First-principles data

- organosilicate glass (SiCOH) with two methyl groups to three Si (modelled as Si27C18O45H54), reaction Si-CH3 + HCl → Si-Cl + CH4 of one molecule with one Si-CH3 bond, at one 1.84 Å bond picked as typical, with the attacked Si bonded to 3 O and 1 C, and the leaving C to 3 H and 1 Si at angles of 111°, 111° and 111° to the bond, at the transition state: r²SCAN+rVV10 (remark: the glass is a bond-switching model) imaginary wavenumber with the rest of the glass held still 335 cm-1, distance from the attacked Si to the leaving C 2.18 Å, distance from the attacked Si to the molecule's Cl 2.60 Å, distance from the molecule's Cl to the transferred H 1.80 Å, distance from the leaving C to the transferred H 1.22 Å
- hydrogenated amorphous silicon carbide (SiC:H) with 42% H (modelled as Si40C44H60), reaction Si-C + NH3 → Si-NH2 + H-C of one molecule with one Si-C bond, at one 1.9 Å bond picked as typical, with the attacked Si bonded to 4 C, and the leaving C to 2 H and 2 Si at angles of 106°, 108° and 109° to the bond, at the transition state: r²SCAN+rVV10 (remark: the glass is a bond-switching model) imaginary wavenumber with the rest of the glass held still 478 cm-1, distance from the attacked Si to the leaving C 2.87 Å, distance from the attacked Si to the molecule's N 1.89 Å, distance from the molecule's N to the transferred H 1.07 Å, distance from the leaving C to the transferred H 1.69 Å
- a-SiO2 with OH:Si = 1:6 (Si36O75H6 cell), reaction Si-OH + H2O → Si-OH + H2O of one molecule with one Si-OH bond, at one 1.62 Å bond picked for a low product, with the attacked Si bonded to 4 O, and the leaving O to 1 H and 1 Si at an angle of 116° to the bond, at the transition state: r²SCAN+rVV10 (remark: the glass is a bond-switching model; leaves out any barrier to the bond's final parting) imaginary wavenumber with the rest of the glass held still 948 cm-1, distance from the attacked Si to the leaving O 1.84 Å, distance from the attacked Si to the molecule's O 1.77 Å, distance from the molecule's O to the transferred H 1.20 Å, distance from the leaving O to the transferred H 1.22 Å
- amorphous phase of SiO2, reaction Si-O + H2 → Si-H + H-O of one molecule with one Si-O bond, at one 1.64 Å bond picked for a low product, with the attacked Si bonded to 4 O, and the leaving O to 2 Si at an angle of 157° to the bond, at the transition state: r²SCAN+rVV10 (remark: a learned potential made the glass) imaginary wavenumber with the rest of the glass held still 908 cm-1, distance from the attacked Si to the leaving O 1.99 Å, distance from the attacked Si to the molecule's attacking H 1.59 Å, distance from the molecule's attacking H to the transferred H 1.06 Å, distance from the leaving O to the transferred H 1.17 Å
- BPSG with an atomic ratio B:P:Si = 3:2:14 (modeled as Si28B6P4O75), reaction P=O + H2O → P(OH)-OH of one molecule with one P=O bond, at one 1.45 Å bond picked as typical, with the attacked P bonded to O at 1.45, O at 1.56, O at 1.57 and O at 1.61 Å, and the double bond's O to 1 P, at the transition state: r²SCAN+rVV10 (remark: the glass is a bond-switching model) imaginary wavenumber with the rest of the glass held still 1152 cm-1, distance from the attacked P to the double bond's O 1.54 Å, distance from the attacked P to the molecule's O 1.96 Å, distance from the molecule's O to the transferred H 1.24 Å, distance from the double bond's O to the transferred H 1.21 Å
- silicon-rich hydrogenated amorphous silicon nitride (SiN:H) with 13% H (modelled as Si52N56H16), reaction Si-Si + HF → Si-F + H-Si of one molecule with one Si-Si bond, at one 2.41 Å bond picked as typical, with the attacked Si bonded to 1 H, 2 N and 1 Si, and the leaving Si to 3 N and 1 Si at angles of 107°, 110° and 111° to the bond, at the transition state: r²SCAN+rVV10 (remark: the glass is a bond-switching model; other bonds change too) imaginary wavenumber with the rest of the glass held still 989 cm-1, distance from the attacked Si to the leaving Si 2.80 Å, distance from the attacked Si to the molecule's F 2.09 Å, distance from the molecule's F to the transferred H 1.22 Å, distance from the leaving Si to the transferred H 1.78 Å
- a-SiBCN containing 8 at.% H (Si28B24N54C8H10 cell), reaction B-C + HF → B-F + H-C of one molecule with one B-C bond, at one 1.55 Å bond picked for a low transition state, with the attacked B bonded to 2 N and 1 C, and the leaving C to 3 B and 1 Si at angles of 93°, 99° and 105° to the bond, at the transition state: r²SCAN+rVV10 (remark: the glass is a bond-switching model) imaginary wavenumber with the rest of the glass held still 913 cm-1, distance from the attacked B to the leaving C 1.68 Å, distance from the attacked B to the molecule's F 1.77 Å, distance from the molecule's F to the transferred H 1.28 Å, distance from the leaving C to the transferred H 1.35 Å
- FSG (SiOF) with 7 at.% F (modeled as Si36F8O68), reaction Si-F + H2O → Si-OH + HF of one molecule with one Si-F bond, at one 1.58 Å bond picked as typical, with the attacked Si bonded to F at 1.58, O at 1.60, O at 1.62 and O at 1.62 Å, and the leaving F to 1 Si, at the transition state: r²SCAN+rVV10 (remark: the glass is a bond-switching model) imaginary wavenumber with the rest of the glass held still 619 cm-1, distance from the attacked Si to the leaving F 1.98 Å, distance from the attacked Si to the molecule's O 1.74 Å, distance from the molecule's O to the transferred H 1.12 Å, distance from the leaving F to the transferred H 1.27 Å
- amorphous Si2N2O, reaction Si-N + H2O → Si-OH + H-N of one molecule with one Si-N bond, at one 1.79 Å bond picked for a low transition state, with the attacked Si bonded to 4 N, and the leaving N to 3 Si at angles of 93° and 156° to the bond, at the transition state: r²SCAN+rVV10 (remark: a learned potential made the glass) imaginary wavenumber with the rest of the glass held still 489 cm-1, distance from the attacked Si to the leaving N 2.19 Å, distance from the attacked Si to the molecule's O 1.80 Å, distance from the molecule's O to the transferred H 1.08 Å, distance from the leaving N to the transferred H 1.44 Å
- amorphous SiOCN with 11% H (modelled as Si40O40N18C10H14), reaction Si-N + HF → Si-F + H-N of one molecule with one Si-N bond, at one 1.72 Å bond picked as typical, with the attacked Si bonded to 2 O and 2 N, and the leaving N to 3 Si at angles of 122° and 127° to the bond, at the transition state: r²SCAN+rVV10 (remark: the glass is a bond-switching model; the attacked bond doesn't fully break) imaginary wavenumber with the rest of the glass held still 652 cm-1, distance from the attacked Si to the leaving N 1.83 Å, distance from the attacked Si to the molecule's F 2.15 Å, distance from the molecule's F to the transferred H 1.30 Å, distance from the leaving N to the transferred H 1.19 Å
- amorphous phase of InGaZnO4, reaction Zn-O + H2O → Zn-OH + H-O of one molecule with one Zn-O bond, at one 1.89 Å bond picked as typical, with the attacked Zn bonded to 4 O, and the leaving O to 2 Ga and 1 Zn at angles of 114° and 128° to the bond, at the transition state: r²SCAN+rVV10 (remark: a learned potential made the glass; other bonds change too; the attacked bond doesn't fully break) imaginary wavenumber with the rest of the glass held still 294 cm-1, distance from the attacked Zn to the leaving O 2.95 Å, distance from the attacked Zn to the molecule's O 1.97 Å, distance from the molecule's O to the transferred H 1.66 Å, distance from the leaving O to the transferred H 0.98 Å
- amorphous HfO2, reaction Hf-O + H2O → Hf-OH + H-O of one molecule with one Hf-O bond, at one 2.48 Å bond picked as typical, with the attacked Hf bonded to 7 O, and the leaving O to 3 Hf at angles of 96° and 138° to the bond, at the transition state: r²SCAN+rVV10 (remark: a learned potential made the glass; other bonds change too) imaginary wavenumber with the rest of the glass held still 115 cm-1, distance from the attacked Hf to the leaving O 3.04 Å, distance from the attacked Hf to the molecule's O 2.71 Å, distance from the molecule's O to the transferred H 1.11 Å, distance from the leaving O to the transferred H 1.41 Å
- amorphous phase of Al2O3, reaction Al-O + H2S → Al-SH + H-O of one molecule with one Al-O bond, transition state for attack at the Al of one AlO4 unit, on a typical 1.75 Å bond whose leaving O is shared by 3 Al at 123° and 132° to it: r²SCAN+rVV10 (remark: a learned potential made the glass; other bonds change too; the attacked bond doesn't fully break) imaginary wavenumber with the rest of the glass held still 409 cm-1, distance from the attacked Al to the leaving O 1.79 Å, distance from the attacked Al to the molecule's S 3.01 Å, distance from the molecule's S to the transferred H 2.14 Å, distance from the leaving O to the transferred H 1.04 Å
- a-SiOₓ (x = 1.75, Si40O70 model), reaction Si-O + HF → Si-F + H-O of one molecule with one Si-O bond, at one 1.65 Å bond picked for a low transition state, with the attacked Si bonded to 3 O and 1 Si, and the leaving O to 2 Si at an angle of 135° to the bond, at the transition state: r²SCAN+rVV10 (remark: the glass is a bond-switching model) imaginary wavenumber with the rest of the glass held still 540 cm-1, distance from the attacked Si to the leaving O 1.81 Å, distance from the attacked Si to the molecule's F 2.03 Å, distance from the molecule's F to the transferred H 1.26 Å, distance from the leaving O to the transferred H 1.13 Å
- organosilicate glass (SiCOH) with 25% of its bridges as Si-CH2-Si (Si32C16O48H32 model), reaction Si-C + H2O → Si-OH + H-C of one molecule with one Si-C bond, saddle-point configuration for a single 1.84 Å bond chosen for a low saddle-point energy, nearest neighbours 2 O and 2 C for the attacked Si, 2 H and 2 Si for the leaving C, angles to the bond at the latter 105°, 113° and 122°: r²SCAN+rVV10 (remark: the glass is a bond-switching model) imaginary wavenumber with the rest of the glass held still 1124 cm-1, distance from the attacked Si to the leaving C 2.22 Å, distance from the attacked Si to the molecule's O 1.83 Å, distance from the molecule's O to the transferred H 1.22 Å, distance from the leaving C to the transferred H 1.37 Å
- amorphous phase of GeS2, reaction S-S + HF → S-F + H-S of one molecule with one S-S bond, at one 2.05 Å bond picked for a low transition state and as typical, with the attacked S bonded to 1 S and 1 Ge, and the leaving S to 1 S and 1 Ge at an angle of 100° to the bond, at the transition state: r²SCAN+rVV10 (remark: a learned potential made the glass; other bonds change too; the highest of 2 saddles; a higher saddle may lie on the way) imaginary wavenumber with the rest of the glass held still 149 cm-1, distance from the attacked S to the leaving S 3.40 Å, distance from the attacked S to the molecule's F 1.97 Å, distance from the molecule's F to the transferred H 2.63 Å, distance from the leaving S to the transferred H 1.35 Å
- hydrogenated amorphous silicon carbonitride (SiCN:H) with 39% H (modelled as Si36N22C28H54), reaction Si-H + HBr → Si-Br + H2 of one molecule with one Si-H bond, at one 1.47 Å bond picked as typical, with the attacked Si bonded to 1 H and 3 N, and the leaving H to 1 Si, at the transition state: r²SCAN+rVV10 (remark: the glass is a bond-switching model) imaginary wavenumber with the rest of the glass held still 435 cm-1, distance from the attacked Si to the leaving H 1.82 Å, distance from the attacked Si to the molecule's Br 2.84 Å, distance from the molecule's Br to the transferred H 2.08 Å, distance from the leaving H to the transferred H 0.83 Å
- amorphous phase of Al2SiO5, reaction Si-O + HF → Si-F + H-O of one molecule with one Si-O bond, at one 1.58 Å bond picked for a low transition state, with the attacked Si bonded to 4 O, and the leaving O to 1 Si and 1 Al at an angle of 142° to the bond, at the transition state: r²SCAN+rVV10 (remark: a learned potential made the glass; other bonds change too; the highest of 4 saddles; the H passes by way of another atom; the attacked bond doesn't fully break) imaginary wavenumber with the rest of the glass held still 297 cm-1, distance from the attacked Si to the leaving O 1.71 Å, distance from the attacked Si to the molecule's F 2.55 Å, distance from the molecule's F to the transferred H 2.08 Å, distance from the leaving O to the transferred H 0.98 Å
- B-doped silica glass with B/Si = 4/15 (simulated as Si30B8O72), reaction B-O + NH3 → B-NH2 + H-O of one molecule with one B-O bond, at the TS of one bond taken as typical, 1.36 Å long, attacked B 3-fold coordinated by O, leaving O attached to 1 B and 1 Si at 143° from the bond: r²SCAN+rVV10 (remark: the glass is a bond-switching model) imaginary wavenumber with the rest of the glass held still 971 cm-1, distance from the attacked B to the leaving O 1.85 Å, distance from the attacked B to the molecule's N 1.52 Å, distance from the molecule's N to the transferred H 1.37 Å, distance from the leaving O to the transferred H 1.15 Å
- methylated silica glass (SiCOH) with three Si atoms per methyl group (simulation cell Si30C10O55H30), reaction Si-CH3 + H2O → Si-OH + CH4 of one molecule with one Si-CH3 bond, at one 1.83 Å bond picked as typical, with the attacked Si bonded to O at 1.61, O at 1.63, O at 1.65 and C at 1.83 Å, and the leaving C to 3 H and 1 Si at angles of 110°, 111° and 112° to the bond, at the transition state: r²SCAN+rVV10 (remark: the glass is a bond-switching model) imaginary wavenumber with the rest of the glass held still 981 cm-1, distance from the attacked Si to the leaving C 2.13 Å, distance from the attacked Si to the molecule's O 1.85 Å, distance from the molecule's O to the transferred H 1.29 Å, distance from the leaving C to the transferred H 1.31 Å
- amorphous TiO2, reaction Ti-O + H2O → Ti-OH + H-O of one molecule with one Ti-O bond, at one 1.82 Å bond picked for a low product, with the attacked Ti bonded to 5 O, and the leaving O to 2 Ti at an angle of 146° to the bond, at the transition state: r²SCAN+rVV10 (remark: a learned potential made the glass; other bonds change too; the attacked bond doesn't fully break) imaginary wavenumber with the rest of the glass held still 295 cm-1, distance from the attacked Ti to the leaving O 2.14 Å, distance from the attacked Ti to the molecule's O 2.10 Å, distance from the molecule's O to the transferred H 1.12 Å, distance from the leaving O to the transferred H 1.30 Å
- amorphous phase of Hf2Si2O5N2, reaction Si-N + HF → Si-F + H-N of one molecule with one Si-N bond, at one 1.7 Å bond picked as typical, with the attacked Si bonded to 2 O and 2 N, and the leaving N to 3 Si at angles of 122° and 123° to the bond, at the transition state: r²SCAN+rVV10 (remark: a learned potential made the glass; the attacked bond doesn't fully break; a higher saddle may lie on the way) imaginary wavenumber with the rest of the glass held still 192 cm-1, distance from the attacked Si to the leaving N 1.78 Å, distance from the attacked Si to the molecule's F 2.08 Å, distance from the molecule's F to the transferred H 1.36 Å, distance from the leaving N to the transferred H 1.15 Å
- amorphous phase of HfSiO4, reaction Hf-O + H2 → Hf-H + H-O of one molecule with one Hf-O bond, at one 1.94 Å bond picked for a low transition state and for a low product, with the attacked Hf bonded to 7 O, and the leaving O to 2 Hf at an angle of 122° to the bond, at the transition state: r²SCAN+rVV10 (remark: a learned potential made the glass; other bonds change too; the attacked bond doesn't fully break) imaginary wavenumber with the rest of the glass held still 1034 cm-1, distance from the attacked Hf to the leaving O 2.07 Å, distance from the attacked Hf to the molecule's attacking H 1.99 Å, distance from the molecule's attacking H to the transferred H 1.05 Å, distance from the leaving O to the transferred H 1.21 Å
- amorphous phase of Si3N4, reaction Si-N + NH3 → Si-NH2 + H-N of one molecule with one Si-N bond, at one 1.65 Å bond picked for a low transition state and for a low product, with the attacked Si bonded to 4 N, and the leaving N to 3 Si at angles of 118° and 132° to the bond, at the transition state: r²SCAN+rVV10 (remark: a learned potential made the glass; the attacked bond doesn't fully break) imaginary wavenumber with the rest of the glass held still 1416 cm-1, distance from the attacked Si to the leaving N 1.76 Å, distance from the attacked Si to the molecule's N 1.84 Å, distance from the molecule's N to the transferred H 1.31 Å, distance from the leaving N to the transferred H 1.26 Å